Calculated properties

amorphous SnO₂-ZnO-WO₃-Al₂O₃ (23.1 mol% ZnO, 22 mol% WO₃ and 9.9 mol% Al₂O₃, balance SnO₂) by DFT (r2SCAN) (remark: a learned potential made the glass) => static k value 13.0
amorphous Sb56Te31Se13 by DFT (r2SCAN) (remark: a learned potential made the glass) => static k value 42.5
amorphous Al₂O₃-MgO-SiO₂-B₂O₃ (34 mol% MgO, 24.1 mol% SiO₂ and 3.5 mol% B₂O₃, balance Al₂O₃) by DFT (r2SCAN) (remark: a learned potential made the glass) => static k value 7.54
amorphous Al₂O₃-doped HfO₂ (17 mol% Al₂O₃) by DFT (r2SCAN) (remark: a learned potential made the glass) => static k value 16.4
amorphous SnO₂-ZrO₂-In₂O₃-Ga₂O₃ (26.5 mol% ZrO₂, 6.1 mol% In₂O₃ and 4.4 mol% Ga₂O₃, balance SnO₂) by DFT (r2SCAN) (remark: a learned potential made the glass) => static k value 16.9
amorphous Al55Ti45 oxide by DFT (r2SCAN) (remark: a learned potential made the glass) => static k value 17.7
amorphous In₂O₃-SiO₂ (33.3 mol% SiO₂, balance In₂O₃) by DFT (r2SCAN) (remark: a learned potential made the glass) => static k value 14.6
amorphous HfO₂-SiO₂-Nb₂O₅-Ta₂O₅ (19.1 mol% SiO₂, 8.4 mol% Nb₂O₅ and 3.9 mol% Ta₂O₅, balance HfO₂) by DFT (r2SCAN) (remark: a learned potential made the glass) => static k value 16.2
amorphous ZnO-Ga₂O₃ (25 mol% Ga₂O₃, balance ZnO) by DFT (r2SCAN) (remark: a learned potential made the glass) => static k value 11.8
amorphous Si40Zr32Y28 oxynitride with 49% N by DFT (r2SCAN) (remark: a learned potential made the glass) => static k value 16.7
amorphous SiO₂-GeO₂-La₂O₃ (28.7 mol% GeO₂ and 2.6 mol% La₂O₃, balance SiO₂) by DFT (r2SCAN) (remark: a learned potential made the glass) => static k value 4.84
amorphous HfO₂-La₂O₃-Al₂O₃-TiO₂ (14.5 mol% La₂O₃, 13.3 mol% TiO₂ and 6.7 mol% Al₂O₃, balance HfO₂) by DFT (r2SCAN) (remark: a learned potential made the glass) => static k value 20.6
amorphous Si₀.₆₁Al₀.₃₉OxNy (N/(N+O) = 0.42) by DFT (r2SCAN) (remark: a learned potential made the glass) => static k value 7.54
amorphous Si₀.₅₃Mg₀.₂₄La₀.₂₃OxNy (N/(N+O) = 0.53) by DFT (r2SCAN) (remark: a learned potential made the glass) => static k value 14.6
amorphous Al40Hf30Ta30 oxide by DFT (r2SCAN) (remark: a learned potential made the glass) => static k value 14.8
amorphous Al₀.₅₉La₀.₂₆Hf₀.₁Y₀.₀₅OxNy (N/(N+O) = 0.23) by DFT (r2SCAN) (remark: a learned potential made the glass) => static k value 15.4
amorphous Zr₀.₇₂Si₀.₂₈OxNy (N/(N+O) = 0.32) by DFT (r2SCAN) (remark: a learned potential made the glass) => static k value 18.8
amorphous Te₃₈S₂₂Ge₂₀Sb₂₀ by DFT (r2SCAN) (remark: a learned potential made the glass) => static k value 24.5
amorphous Ga37Sn30Si22Zn11 oxide by DFT (r2SCAN) (remark: a learned potential made the glass) => static k value 11.2
amorphous Si₅₂N₃₈O₁₀ (2.454 g/cm3) by DFT (r2SCAN) (remark: a learned potential made the glass) => static k value 9.54
amorphous Y₂O₃-doped SiO₂ (22.7 mol% Y₂O₃) by DFT (r2SCAN) (remark: a learned potential made the glass) => static k value 8.43
amorphous Zn39In31Zr30 oxide by DFT (r2SCAN) (remark: a learned potential made the glass) => static k value 17.2
amorphous TiO₂-Al₂O₃-Nb₂O₅ (17.9 mol% Al₂O₃ and 14.6 mol% Nb₂O₅, balance TiO₂) by DFT (r2SCAN) (remark: a learned potential made the glass) => static k value 21.8
amorphous Te₄₂As₃₇Ge₁₃Sb₈ by DFT (r2SCAN) (remark: a learned potential made the glass) => static k value 27.0
amorphous B₂O₃/TiO₂-doped SiO₂ (8.7 mol% B₂O₃ and 5.4 mol% TiO₂) by DFT (r2SCAN) (remark: a learned potential made the glass) => static k value 4.07
amorphous Al₂O₃-doped HfO₂ (5.8 mol% Al₂O₃) by DFT (r2SCAN) (remark: a learned potential made the glass) => static k value 17.1
amorphous Al₂O₃-Sc₂O₃-HfO₂ (31.8 mol% Sc₂O₃ and 13.1 mol% HfO₂, balance Al₂O₃) by DFT (r2SCAN) (remark: a learned potential made the glass) => static k value 12.9
amorphous Te₅₁Ge₂₇As₁₂Sb₁₀ by DFT (r2SCAN) (remark: a learned potential made the glass) => static k value 24.4
amorphous SnO₂-In₂O₃-ZnO-Ga₂O₃ (19.9 mol% ZnO, 9.9 mol% In₂O₃ and 7 mol% Ga₂O₃, balance SnO₂) by DFT (r2SCAN) (remark: a learned potential made the glass) => static k value 15.9
amorphous In₂O₃-Ga₂O₃-SiO₂ (26.1 mol% Ga₂O₃ and 26.1 mol% SiO₂, balance In₂O₃) by DFT (r2SCAN) (remark: a learned potential made the glass) => static k value 12.2
amorphous Se₈₂Si₁₃Ge₅ by DFT (r2SCAN) (remark: a learned potential made the glass) => static k value 7.05
amorphous P₂O₅/B₂O₃/La₂O₃-doped SiO₂ (5.7 mol% P₂O₅, 5.1 mol% B₂O₃ and 3.4 mol% La₂O₃) by DFT (r2SCAN) (remark: a learned potential made the glass) => static k value 4.59